formula & space group & method & hole mass (harmonic mean over directions) [m_e] & median energy of the optical transitions [eV] \\
\hline
orthorhombic Al4InSb5 & Imm2 & PBEsol & 0.160 & 3.358 \\